| Compound | Space group | Method | Result |
|---|---|---|---|
| tetragonal LaSbOTe2 | P4/nmm, no. 129 | r2SCAN+rVV10 | shortest La–O distance 2.42 Å; shortest Sb–Te distance 2.76 Å |
| Hf2AlC MAX phase | P63/mmc, no. 194 | r²SCAN | shortest Hf–C distance 2.26 Å; shortest Hf–Al distance 3.00 Å |